First-principles data

Crystal	Symmetry	Case	Theory	Remark	D(E) averaged from about 0.2 eV below to about 0.2 eV above EF [states/eV per atom]
Ge2C (110) surface	I41/amd	3.7-Å-thick slab	r2SCAN	-	0.574
Nb2Ru3Al	P4/mmm	-	r2SCAN+D3(BJ)+SOC	-	0.743
Pt8Sn (100) surface	I4/mmm	8.4-Å-thick slab	r2SCAN	doubtful	1.116
Ca2Ni2Ge	-	(100)-cut slab, thickness: approx. 9 Å, indexing: ordered cell, substitution: Li for outermost Ca	PBEsol	-	0.692
CaIn2Ge2	P-3m1	-	r2SCAN+D3(BJ)-ATM	-	0.098
SrRh2Sn2 (100) surface	I4/mmm	6.6-Å-thick slab	r2SCAN	-	0.618
CoNiInSb (100) surface	P21	14.6-Å-thick slab	vdW-DF2	-	0.683
Au2SnSb	R-3m	(11-20) surface, 8.1 Å film	r2SCAN+SOC	-	0.493